NiB [Pnma] / rev-vdW-DF2 / calculated bandgap 0.00 eV [lab value: NiB (Cmcm): band gap 0 eV (metallic, no gap)]
Sc3Zr2Co2, slab cut parallel to the (001) plane, about 15 Å thick (on the ordered crystal's own axes) / LDA+SOC / D(E) averaged from about 0.2 eV below to about 0.2 eV above EF 1.318 states/eV per atom
ordered In0.5Al0.5P [Pmm2] / r²SCAN / a-axis length 4.018 angstrom / unit cell dimension b 4.018 angstrom / c lattice constant 17.09 angstrom
ThIrBi, slab cut parallel to the (110) plane, about 7 Å thick, with Y for the outermost Th / HSE (remark: doubtful: this k-mesh is coarse for a metal) / work function 3.72 eV
(100) FePd6Zn5 surface [C2/m], 19.6 Å film / HISS / D(E) averaged from about 0.2 eV below to about 0.2 eV above EF 0.217 states/eV per atom / near-EF spin polarization 10.05 % / highest spin moment of any atom 3.630 Bohr magnetons
cubic perovskite BaMoO3 [Pm-3m], Sn substituting for Mo, 1 in 8 / r²SCAN / a-axis length 4.051 angstrom / average distance from the dopant site to its 6 nearest neighbors 2.035 angstrom / ΔV_atom/V_atom 1.032 %
Pb6HfO8 [Fm-3m] / r²SCAN / conduction-band effective mass 0.09 m_0
Ba8SnGe3P8 [P1] / r²SCAN / mass density 4.586 g/cm^3 / average nearest-neighbour interatomic distance 2.688 angstrom / a-axis length 7.586 angstrom / unit cell dimension b 8.660 angstrom / c lattice constant 9.639 angstrom / mean interatomic distance between germanium and its 3 nearest neighbouring atoms 2.368 angstrom
SrLa3LiMg [I4/mmm] / mBEEF / calculated bandgap 0.00 eV
Sc5SnSe4 [I4/m] / GGA-PBEsol / D(E) averaged from about 0.4 eV below to about 0.4 eV above EF 0.506 states/eV per atom
NbVIr6 [P-6m2] / GGA-PBEsol / calculated bandgap 0.00 eV
PdNi2InSb [P3m1] / r²SCAN / D(E) averaged from about 0.2 eV below to about 0.2 eV above EF 0.518 states/eV per atom
(100) YFeB surface [P4/nmm], 3.5 Å film / mBEEF (remark: doubtful: it includes the strain energy of another functional's geometry) / surface energy γ 2.01 J/m²
InAl3PAs3 [P3m1], substitutional S impurity at the P site (next to 3 Al and 1 In), 1 in 6 / DFT-LDA (remark: doubtful: it includes the strain energy of another functional's geometry) / substitution energy E_sub 0.21 eV
(010) MgCdSSe surface [Cm], 4.2 Å film / r²SCAN+D4 / VBM depth below vacuum 6.51 eV
(010) Na2CN2 surface [C2/m], 4.9 Å film / HSE / calculated minimum direct energy gap 3.760 eV
TiHf4NbC6 [P3m1], substitutional vanadium impurity at the Hf site (site 1 of 4), 1 in 16 / r²SCAN / D(E) averaged from about 0.4 eV below to about 0.4 eV above EF 0.204 states/eV per atom
Sc3Cu3SiGe2 [P-62m], (10-10) surface, 22.2 Å film / HSE / D(E) averaged from about 0.2 eV below to about 0.2 eV above EF 0.133 states/eV per atom
Ag4SnSe5 [I4/m] / DFT-LDA (remark: doubtful: it includes the strain energy of another functional's geometry) / ΔHf -0.09 eV per atom
Y2Ag2ZrTiS8 [C2/m] / MS0 / median optical transition energy 4.046 eV
PtPdTeSe3 [Pc], (010) surface, 18.0 Å film / MGGAC / calculated bandgap 0.00 eV
Cd2Sc3Ag [P4/mmm] / GGA-PBEsol / elastic constant C33 99.40 GPa / elastic constant C44 58.99 GPa / ν_VRH 0.303 / longitudinal wave velocity of the polycrystalline aggregate 4.534 km s⁻¹ / polycrystalline shear wave velocity 2.410 km s⁻¹ / θD^el 292.7 K
Ni3Si [Pm-3m], Pd substituting for Ni, 1 in 24 / r²SCAN / substitution energy E_sub 0.48 eV
(010) Ti5TaN6 surface [C2/m], 9.0 Å film / HSE / work function 2.83 eV